Within r²SCAN, β-Y2Si2O7 (C2/m) is found to have an energy given off in reacting with ice of 0.00 eV per molecule.

V2NbAl3O12 (C2/m, monoclinic) was studied in r²SCAN (remark: the crystal is unstable), where its energy given off in reacting with ice equals 0.28 eV per molecule.

VNbO5 (P4/n, tetragonal) was studied in r²SCAN, where its energy given off in reacting with ice equals 0.00 eV per molecule.